Si$_{3}$GeC$_{6}$ [Cm, monoclinic] (+1.5% biaxial strain in the (100) plane) was studied in DFT-PBEsol (remark: without LO-TO splitting), where its highest zone-center phonon equals 931 cm-1.